Calculated properties

Crystal	System	Method	Remark	CBM depth below vacuum [eV]
GeScSbTe4	free-standing 2D crystal	r2SCAN meta-GGA	doubtful	5.18
ordered MgCl0.5Br1.5	free-standing 2D crystal	r2SCAN meta-GGA	-	2.07
GaTe	sheet	PBEsol+D3	-	3.77
MoSSe	free-standing 2D crystal	DFT (PBEsol)	doubtful	3.61
Bi2SeTe2	free-standing 2D crystal	DFT (PBEsol)	doubtful	5.00
In3GaSe3S	free-standing 2D crystal, biaxially strained in plane by +1.2%	DFT-LDA	-	4.65
GaS (gallium(II) sulfide)	free-standing 2D crystal	PBEsol+D3	-	3.58
GaSbSe2Te	sheet, +4.5% biaxial strain in its plane	DFT (PBE)	doubtful	5.56
Bi3SbS6	free-standing 2D crystal	DFT (PBEsol)	doubtful	5.34
Sb2Te3 (antimony(III) telluride)	free-standing 2D crystal	DFT (PBE)	-	4.35
CdI2 (cadmium(II) iodide)	free-standing 2D crystal, biaxially strained in plane by +1.5%	HSE06 hybrid DFT	-	3.48
VPO3	free-standing 2D crystal	HSE06 hybrid DFT	doubtful	4.95
LiO4Br	free-standing 2D crystal	DFT (PBEsol)	-	4.94
YOBr	sheet, on the lattice of SbOBr	HSE06 hybrid DFT	-	1.98
ZrSSe	free-standing 2D crystal, biaxially strained in plane by +3%	optB88-vdW	doubtful	5.19
PbSb2Te4	sheet	HSE03	-	4.23
SbNbC2	free-standing 2D crystal, uniaxial ΔL/L0 = +2.4% along the in-plane direction orthogonal to a shortest lattice vector	PBE+SOC	doubtful	5.01
PbO	sheet, +1.5% biaxial strain in its plane	TPSS	-	1.92
GeSe (germanium monoselenide)	free-standing 2D crystal	r2SCAN meta-GGA	-	3.19
W2SSe3	sheet	r2SCAN meta-GGA	doubtful	3.91
BiCl3 (bismuth trichloride)	free-standing 2D crystal, using the YCl3 cell parameters	DFT-LDA	-	4.44
SnGeHf2O6	free-standing 2D crystal, biaxially strained in plane by +1.5%	r2SCAN meta-GGA	doubtful	2.63
AsSbSTe2	free-standing 2D crystal, biaxially strained in plane by +3.2%	HSE06+D3(BJ)	doubtful	5.06
AlN (aluminum nitride)	free-standing 2D crystal	r2SCAN meta-GGA	-	2.08
ordered Hf0.5Zr0.5Se2	free-standing 2D crystal, uniaxial Δa/a0 = -1.5%, with a the shortest lattice vector	DFT-LDA	-	5.39
ScSbSeTe2	free-standing 2D crystal	DFT (PBE)	doubtful	4.60
InSe (indium monoselenide)	free-standing 2D crystal, biaxially strained in plane by -1.5%	DFT-LDA	-	4.67
SnSe2 (tin(IV) selenide)	free-standing 2D crystal, biaxially strained in plane by -1.2%	revPBE	-	5.10
W3Se5S	free-standing 2D crystal, biaxially strained in plane by +1%	DFT (PBE)	doubtful	3.66
InGaNb2S4Se4	sheet	HSE06 hybrid DFT	doubtful	5.20
HfPtSe2Te2	sheet	HSE06@PBE	doubtful	4.46
Bi (bismuth)	free-standing 2D crystal	DFT (PBEsol)	doubtful: the k-points may have missed a band edge, or a crossing of bands	3.55